Formula; Symmetry; Case; Method; Remark; Result
GeHgSe; Pmn2₁; -; HLE17; -; calculated band-gap energy 0.00 eV
BrI₂La; P2₁/m; (001) surface plane, 7.5 Å film; r²SCAN; -; surface energy σ 0.05 J m⁻²
CdMgSe₃Zn; P3m1; (11-20) surface plane, 8.3 Å film; r²SCAN; -; electron affinity 3.73 eV
CuNiTiZn; F-43m; -; r²SCAN; -; DOS within ~0.4 eV of E_F 0.675 states/eV per atom
CaHf3Pd12; P4/mmm; neutral Hf vacancy (site 1 of 2), 32-atom cell; PBEsol; -; DOS within ~0.4 eV of E_F 0.661 states/eV per atom
ordered ScSe₀.₂S₀.₈; R-3m; tellurium replacing selenium (Te_{Se}), 1 in 4; LDA; doubtful: it includes the strain energy of another functional's geometry; substitution energy 1.33 eV
AgBa₄Zn; P4/mmm; -; HISS; -; "DOS within ~0.4 eV of E_F 0.924 states/eV per atom; arithmetic mean of the Voigt and Reuss shear moduli 9.31 GPa; aggregate Young's modulus Y (VRH) 22.95 GPa; elastic constant C11 31.42 GPa; elastic constant C12 6.63 GPa; elastic constant C13 6.51 GPa"
ordered Sn₀.₂₅Ge₀.₇₅Se₀.₈₇₅Te₀.₁₂₅; Pm; neutral germanium on the tin site (Ge_{Sn}) (site 1 of 2), 32-atom cell, from the pure elements; r2SCAN+rVV10; -; ΔE_f 0.49 eV
1T-CrTe₂; -; 2D form, 1 layer; LDA; -; "DOS within ~0.2 eV of E_F 0.764 states/eV per atom; spin polarization near E_F 74.34 %; largest atomic spin magnetic moment 2.423 μB"
BaSr3Zr4O12; Pm; neutral Sr vacancy (site 1 of 3), 40-atom cell, from the pure elements; r2SCAN+rVV10; -; ΔE_f 9.78 eV
As₂BaFeMn; I-4m2; (100) surface plane, 7.9 Å film; HSE06; -; calculated band-gap energy 0.00 eV
Ga₄PtSr₂Zn₃; P-4m2; neutral strontium vacancy (V_{Sr}), 30-atom cell; r2SCAN+SOC; -; DOS within ~0.4 eV of E_F 0.406 states/eV per atom
zinc-blende BePo; -; neutral hydrogen at an interstitial site (Hᵢ), 32-atom cell, Be-rich; HSE06; doubtful: it includes the strain energy of another functional's geometry; ΔE_f 2.43 eV
La₃Sn₂Zn₂; Immm; -; r²SCAN; -; "unit cell dimension a 4.473 Å; unit-cell parameter b 4.632 Å; c-axis lattice parameter 19.38 Å"
Ga₃In₃S₂Te₄; Cm; 2D form, 2 layers; HSE06+D3; -; calculated band-gap energy 1.92 eV
Al₆In₂Sb₇Sn; Imm2; middle pair; r²SCAN; -; "unit cell dimension a 8.842 Å; unit-cell parameter b 8.729 Å; c-axis lattice parameter 25.60 Å; shortest Sn–Sn distance 6.046 Å"
Zn2TiO4; P4322; Mo substituting for Ti, 1 in 4; HSE06; -; "calculated highest occupied to lowest unoccupied eigenvalue gap 1.914 eV; net μ_spin per cell 2 μB; largest atomic spin magnetic moment 1.669 μB"
Al₃CoLa₃Sn₂; P-62m; (10-10) surface plane, 6.4 Å film; r²SCAN; -; "mean NN distance 2.765 Å; film thickness measured between the outermost atomic centers 4.827 Å; shortest nearest-neighbor distance 2.560 Å"
ordered PtS₀.₅SeTe₀.₅; P2₁; 2D form, 4 layers; r²SCAN; -; hole effective mass (harmonic mean over directions) 0.816 mₑ
Co₄FeMn₅; P4/mmm; (110) surface plane, 7.9 Å film; PBEsol; doubtful; surface energy σ 2.75 J m⁻²
Bi₃Ca₂; C2/m; (100) surface plane, 12.0 Å film; HSE06; -; WF 4.29 eV
T′-phase La2CuO4; -; substitutional B impurity at the Cu site, 1 in 5; r²SCAN; -; "unit cell dimension a 4.035 Å; c-axis lattice parameter 12.50 Å; avg. dopant–NN distance (4 neighbors) 1.812 Å; atomic volume change ΔΩ/Ω_0 1.166 %"
Mg2Cd5ZnS8; Cm; neutral Mg interstitial, 32-atom cell, from the pure elements; HSE06; -; ΔE_f 1.81 eV
Al₃FeSn₂Y₃; P-62m; neutral iron on the tin site (Fe_{Sn}), 27-atom cell; PBEsol; -; "DOS within ~0.4 eV of E_F 0.799 states/eV per atom; spin polarization near E_F 3.36 %; net μ_spin per cell 0.108 μB; largest atomic spin magnetic moment 1.691 μB"
EuGeLi₂S₄; I-42m; lead replacing lithium (Pb_{Li}), 1 in 8; r²SCAN; -; calculated highest occupied to lowest unoccupied eigenvalue gap 0.021 eV
Cl₆In₂NaSc; R3; magnesium replacing indium (Mg_{In}) (site 2 of 2), 1 in 8; HLE17; -; "net μ_spin per cell 1 μB; largest atomic spin magnetic moment 0.293 μB"
ordered Ta₀.₆Nb₀.₄W; P2/m; neutral niobium on the tungsten site (Nb_{W}) (next to 2 Nb, 2 Ta and 4 W), 40-atom cell, from the pure elements; MACE-MPA-0 (machine-learned potential); -; ΔE_f 0.11 eV
RhSnSr; P4/nmm; -; HSE06; -; DOS within ~0.2 eV of E_F 0.499 states/eV per atom
ordered CuS₀.₅Te₀.₅; I-42d; -; PET-OMAD-S (machine-learned potential); -; "arithmetic mean of the Voigt and Reuss shear moduli 6.02 GPa; aggregate Young's modulus Y (VRH) 17.61 GPa; elastic constant C11 80.28 GPa; elastic constant C12 75.97 GPa; elastic constant C13 72.87 GPa; elastic constant C33 80.93 GPa"
Ba3ScRu2O9; P-3m1; Ca substituting for Ba (site 1 of 2), 1 in 6; r²SCAN; -; "DOS within ~0.4 eV of E_F 0.462 states/eV per atom; net μ_spin per cell 0.002 μB; largest atomic spin magnetic moment 1.544 μB"
AuFeLa₃; C2/m; (010) surface plane, 3.8 Å film; HISS; doubtful: it includes the strain energy of another functional's geometry; surface energy σ 1.00 J m⁻²
H2MnOCl2; Pnma; -; r2SCAN+rVV10; -; largest atomic spin magnetic moment 4.328 μB